Calculated properties

HSE06 predicts that a regular Ge-Ge bond with an added H atom near the GeO₂/Ge(001) interface (1.1 Å into the Ge from interface 1) (remark: one site in one model; the passivant doesn't stay bonded at the defect; the defect moves or rebonds away from this site; this method missed its lab check) has a 73Ge isotropic hyperfine interaction at the main spin-bearing atom, charge state 0 of -215.9 MHz.